Computed values

Crystal, Space group, Functional, Remark, Ca5Ir3O12–Ca5Ir3S12 mixing energy (P-62m endmembers as reference) [meV atom⁻¹]
orthorhombic Ca5Ir3S4O8, Amm2, vdW-DF-cx, doubtful: it includes the strain energy of another functional's geometry, 161.9
hexagonal Ca5Ir3S9O3, P-62m, DFT-HSE06, doubtful: the cell and its end members may not have kept one structure, 159.9